## ordered MnSe0.25Te0.75 (P-6m2, #187)
PBEsol results
remark: not the ground state
a: 4.019 angstrom
mass per unit volume: 7.132 g/cc
⟨d_NN⟩: 2.705 angstrom

## Cr4 O15 Pb5 Zr1 (Cmm2, #35)
PBE+U results
a: 5.585 angstrom
b lattice parameter: 27.90 angstrom
c lattice constant: 4.238 angstrom